Calculated properties

## hydroxylated monoclinic ZrO2(-111), with 4.5 bridging OH per nm², Cl atom (in Cl4Ta; bonded to Ta, and to Zr of the surface; accepting an H bond from O; Cl-Ta 2.63 Å, Cl-surface Zr 2.75 Å) of the adsorbed product of the step O-H* + TaCl5 → O-TaCl4* + HCl, coverage 0.75 per nm²
r2SCAN+rVV10 results
remark: the product may have lower forms
hydrogen-bond length from H to its acceptor (accepted from O): 2.54 Å
height above the adsorbate-free surface's top heavy atom: 1.5 Å